Within LAK on r2SCAN geometries, an O atom (bonded to 1 In and 3 Zn; 3.17 Å from the defect) at an O vacancy holding one H (charge -1; as H on metal; the missing O was bonded to 2 Ga and 1 Zn; nearest metals Ga at 2.0 Å, Ga at 2.2 Å, In at 2.6 Å, Zn at 2.6 Å and Ga at 3.3 Å) in amorphous InGaZnO4 with a low mass density of 5.24 g cm⁻³ (remark: such values missed their lab check; a learned potential made the glass; it may ionize in a larger cell; metals trap two of the electrons, and in HSE06 such forms are almost never as stable as charge +1) is found to have a NQCC C_Q for ¹⁷O of -1.51 MHz.